Computed values

| Crystal | Space group | Case | Method | Remark | Result |
|---|---|---|---|---|---|
| AuCoS$_{2}$ | P2/c, No. 13 | substitutional Hg on the Au site ($\mathrm{Hg_{Au}}$), 1 of 8 replaced | HSE | - | theoretical largest energy gap near the Fermi level 0.788 eV; theoretical HOMO-LUMO gap 0.000 eV |
| PRhZr | Pnma, No. 62 | substitutional Au on the Rh site ($\mathrm{Au_{Rh}}$), 1 of 8 replaced | r²SCAN | - | energy of substitution 2.5 eV |
| Nb$_{15}$Rh | Pm$\bar{3}$m, No. 221 | substitutional Zr on the Nb site ($\mathrm{Zr_{Nb}}$) (site 4 of 4), 1 of 30 replaced | r²SCAN | - | cell length a 6.577 Å; mean distance between the dopant and its 8 nearest neighbours 2.892 Å; relative change in volume per atom 0.746 % |
| AgAl$_{2}$CuTi$_{2}$ | Amm2, No. 38 | neutral Ag-on-Ti antisite ($\mathrm{Ag_{Ti}}$) (next to 3 Ag, 5 Al, 4 Cu and 4 Ti), 36-atom supercell, referenced to the pure elements | HSE | doubtful: it includes the strain energy of another functional's geometry | defect formation energy 0.9 eV |
| CaGa$_{2}$Rh$_{3}$ | P6/mmm, No. 191 | neutral H interstitial ($\mathrm{H_{i}}$), supercell of 36 atoms | r²SCAN+D3(BJ)-ATM | - | electronic DOS in a window of about ±0.4 eV centered on the Fermi energy 0.499 states/eV per atom |
| Sc4AsTe4 | I4/m | - | GGA-PBEsol | - | elastic stiffness constant C$_{33}$ 142.6 GPa; elastic stiffness constant C$_{44}$ 23.45 GPa; maximum zone-centre vibrational frequency of the computational cell 240.2 cm⁻¹; ν$_{H}$ 0.233; longitudinal wave speed c$_{L}$ in a polycrystal 4.299 km/s; polycrystalline transverse sound velocity 2.537 km/s |
| Nb3Ru | Cmcm | (001) surface, 9.0 Å film | PET-OMAD-S (machine-learned potential) | - | surface energy σ 2.4 J m⁻² |
| Cs$_{2}$SeSnTe$_{3}$Zn | Cm, No. 8 | - | HSE | - | G$_{H}$ 8.50 GPa; Hill Young's modulus E$_{H}$ 21.58 GPa; mixing enthalpy with respect to I$\bar{4}$2m Cs$_{2}$ZnSnTe$_{4}$ and I$\bar{4}$2m Cs$_{2}$ZnSnSe$_{4}$ 6.954 meV/atom; ν$_{H}$ 0.269; longitudinal wave speed c$_{L}$ in a polycrystal 2.330 km/s; polycrystalline transverse sound velocity 1.309 km/s |
| HfMoGe | Pnma | (001) surface, 4.1 Å film | GGA-PBEsol | - | surface energy σ 2.4 J m⁻² |
| Rb3As2 | C2/c | - | DFT-LDA | - | electronic DOS in a window of about ±0.4 eV centered on the Fermi energy 0.830 states/eV per atom |
| Pb$_{4}$S$_{5}$Se$_{2}$Sn$_{4}$Te | Pm, No. 6 | - | PET-OMat-S (machine-learned potential) | - | B$_{0}$ 25 GPa |
| UNi5 | F-43m | - | MACE-MPA-0 (machine-learned potential) | - | average volume per atom 13 Å3/atom |